Computed values

HNMe2 adsorbed on bare θ-TaN(0001), ending in Ta, undissociated, 1.12 molecules/nm² / rev-vdW-DF2 (remark: the surface is metastable, as it has a lower form) / shortest bond from adsorbate N to surface Ta 2.34 Å